DFT results

Q: What does r²SCAN+D3(BJ) give for monoclinic In2AlGaSe3Te (No. 6)?
A: The ΔH_f is -0.6 eV atom⁻¹.

Q: What does DFT-PBEsol give for the (100) facet of orthorhombic YTaIr2Sb2 (No. 31) (11.2 Å thick film)?
A: The work function φ is 4.0 eV.

Task: estimate the MACE-MPA-0 (machine-learned potential) result for the (010) facet of orthorhombic InGa2N2As (No. 44) (3.6 Å thick film).
Answer: specific surface energy 0.4 J m⁻²

Task: estimate the vdW-DF2 result for monoclinic In4HgTe3 (No. 13).
Answer: density of states within about 0.4 eV of the Fermi energy 0.380 states/eV per atom

Q: What does DFT-r2SCAN give for hexagonal Zr6GaBi2 (No. 189)?
A: The volume per atom is 23 Å³/atom.

Task: estimate the MACE-MPA-0 (machine-learned potential) result for Mg3Y3IrPt2 (P-62m).
Answer: ΔH_f -0.9 eV atom⁻¹

Q: What does r²SCAN+rVV10 give for the (110) facet of monoclinic Fe2Nb2O7 (No. 12) (10.0 Å thick film)?
A: The ionization potential (IP) is 4.8 eV.

Task: estimate the DFT (LDA) result for Cu substituting for Cr in beta-Cr2N (P-31m) (1 in 18).
Answer: density of states within about 0.4 eV of the Fermi energy 1.018 states/eV per atom

Q: What does SCAN give for the (010) surface of BeHg5Te6 (Cm) (13.5 Å film)?
A: The ionization potential (IP) is 5.0 eV.

Q: What does optB88-vdW give for Zn substituting for Al in Hf2PtAl2 (P4/mbm) (1 in 16) (remark: doubtful: it includes the strain energy of another functional's geometry)?
A: The ΔE_sub is 0.7 eV.

Task: estimate the DFT-HSE06 result for monoclinic CsSnF2Br (No. 8) (remark: doubtful: it includes the strain energy of another functional's geometry).
Answer: ΔH_f -2.1 eV atom⁻¹

Q: What does DFT (LDA) give for Hf3TiPt6 (Amm2) (remark: doubtful: it includes the strain energy of another functional's geometry)?
A: The formation energy referenced to the I4/mmm phases of Hf2Pt3 and Ti2Pt3 is 5.932 meV atom⁻¹.

Q: What does DFT-HSE06 give for tetragonal Ga2SiS (No. 122) (remark: doubtful: two programs disagree under PBEsol)?
A: The volume per atom is 22 Å³/atom.

Q: What does DFT-HSE06 give for a Rh_Nb center (12-fold site) in tetragonal Nb5Te4 (No. 87) (1 in every 15 substituted) (remark: doubtful: the cells may differ in a second way, such as a distortion that only some of them made, so their differences needn't come from the stated change)?
A: The ΔE_sub is -0.3 eV.

Task: estimate the DFT-HSE06 result for the (100) facet of tetragonal BaNiGa3 (No. 107) (11.0 Å thick film).
Answer: computed electronic band gap 0.0 eV

Task: estimate the DFT-HSE06 result for a (101) film of RhAu4 (about 10 Å thick ({531} on the underlying cubic axes), with Pt for the outermost Au) (remark: doubtful).
Answer: density of states within about 0.2 eV of the Fermi energy 0.430 states/eV per atom